Computed values

O<sub>2</sub>PrY [R-3m, no. 166] by HISS => near-Fermi-level density of states (DOS, window half-width ≈ 0.2 eV) 0.151 states/eV per atom, spin polarisation near the Fermi level -0.95 %, largest local magnetic moment (spin contribution) 1.919 μ_B
CeIr [P6<sub>3</sub>/mmc, no. 194] by r2SCAN => near-Fermi-level density of states (DOS, window half-width ≈ 0.2 eV) 2.187 states/eV per atom, ⟨v<sub>F</sub>⟩ 1.393 10⁵ m/s
Ge<sub>2</sub>Ru [C2/m, no. 12], external pressure of 10 GPa by r2SCAN (remark: doubtful: the average over energy may be far from the value at the Fermi level itself, and can even change the other way) => near-Fermi-level density of states (DOS, window half-width ≈ 0.2 eV) 0.162 states/eV per atom
Zr2CrMn2Fe [C2/m] by PBEsol (remark: doubtful) => near-Fermi-level density of states (DOS, window half-width ≈ 0.2 eV) 0.914 states/eV per atom, spin polarisation near the Fermi level 12.25 %, largest local magnetic moment (spin contribution) 1.242 μ_B
As<sub>2</sub>BaLaNi<sub>2</sub> [P-3m1, no. 164] by AM05 => near-Fermi-level density of states (DOS, window half-width ≈ 0.2 eV) 0.593 states/eV per atom
Ta<sub>5</sub>V [P-3m1, no. 164] by PBEsol (remark: doubtful) => near-Fermi-level density of states (DOS, window half-width ≈ 0.2 eV) 1.354 states/eV per atom
LiNi4Sb [F-43m] by OFR2 => near-Fermi-level density of states (DOS, window half-width ≈ 0.2 eV) 0.889 states/eV per atom
GeLuTe [P4/nmm, no. 129] by PBEsol => near-Fermi-level density of states (DOS, window half-width ≈ 0.2 eV) 0.474 states/eV per atom, shear modulus (VRH average) 43.30 GPa, isotropic Young's modulus in the Voigt–Reuss–Hill (VRH) scheme 107.5 GPa, elastic modulus C<sub>11</sub> 126.0 GPa, elastic modulus C<sub>12</sub> 51.96 GPa, elastic modulus C<sub>13</sub> 41.57 GPa
black P [Cmce], +3% shear strain between [100] and [001] by optB88-vdW => near-Fermi-level density of states (DOS, window half-width ≈ 0.2 eV) 0.021 states/eV per atom, strain energy 3.229 meV per atom, σ<sub>shear</sub> 1.732 GPa
HfLiZnZr [P4mm, no. 99] by WC => near-Fermi-level density of states (DOS, window half-width ≈ 0.2 eV) 0.978 states/eV per atom, ⟨v<sub>F</sub>⟩ 2.383 10⁵ m/s
GeIrPdSi [P4mm, no. 99] by LDA => near-Fermi-level density of states (DOS, window half-width ≈ 0.2 eV) 0.463 states/eV per atom, ⟨v<sub>F</sub>⟩ 5.136 10⁵ m/s
ReSeTe<sub>3</sub>Ti [P3m1, no. 156], at the lattice parameters of TiZrSeTe<sub>3</sub> by rVV10 => near-Fermi-level density of states (DOS, window half-width ≈ 0.2 eV) 0.730 states/eV per atom